Simulation summary

formula & case & functional & remark & isotropic part of the ¹⁷O hyperfine tensor [MHz] & b(¹⁷O) in A∥ = a + 2b [MHz] & nuclear quadrupole coupling constant of ¹⁷O [MHz] & Voronoi atomic spin population ρ [electrons] \\
\hline
low quartz (SiO₂) & copper–aluminum complex (Cuᵢ–Al_Si), charge +1, spin 1/2, about C1 symmetry, nucleus: O with 2 Si at 1.63 to 1.64 Å, 2.62 Å from the atom with the most spin & DD-PBE0 on HSE06 geometries & - & -9.85 & -2.06 & -5.03 & 0.009 \\
monoclinic HfO₂ & lithium in an interstitial position (Liᵢ), charge 0, spin 1/2, about C1 symmetry, nucleus: O with 4 Hf at 2.13 to 2.25 Å, 3.82 Å from the atom with the most spin & DD-PBE0 on HSE06 geometries & this charge is never the stable one & -2.98 & -3.65 & -0.79 & 0.047 \\